InScLa2O6 (space group P21/c, no. 14) was studied in r²SCAN+SOC, where its hole effective mass mh* harmonically averaged over directions equals 1.173 m₀.